Simulation summary

When gaseous GaH(NH2) (name: amidohydridogallium) is calculated with ωB97M-V without VV10//ωB97X-D3(BJ), the total dipole moment is 0.74 D.
When gaseous SnHF (name: fluorohydridotin) is calculated with ωB97X-D3(BJ), the tin–hydrogen distance is 1.774 angstrom, the tin–fluorine distance is 1.947 angstrom and the angle subtended at Sn by F and H is 93 degrees.